We ran DD-PBE0 on HSE06 geometries on a Ga_Zn-N_O pair in wurtzite zinc oxide in P6_3mc, no. 186 (charge +1, spin 1/2, about Cs symmetry, nucleus: Zn with 3 O at 1.93 to 1.94 Å and 1 N at 2.15 Å, 2.15 Å from the atom with the most spin) and found that its ⁶⁷Zn quadrupolar coupling constant CQ is 35.4 MHz and its net spin within the atom's Voronoi cell is 0.058 electrons.